We ran PBE0-D3(BJ)//ωB97X-D3(BJ) on the formation of Si(CH2)(CH3)3 and OH from Si(CH3)4 and a free O atom via gas-phase abstraction (remark: the same calculation in ωB97M-V missed its lab check on activation energies) and found that its ΔH‡(298 K) relative to separated reactants on the triplet surface is -2.1 kJ/mol. When an O atom (bonded to 4 Zn at 1.96 to 2.03 Å) in amorphous Ga-Zn oxide (Ga:Zn = 1:5) (defect-free, quenched sample 5) is calculated with HSE06 on r2SCAN geometries (remark: such values missed their lab check; a learned potential made the glass), the ¹⁷O quadrupolar coupling constant C_Q is -1.72 MHz.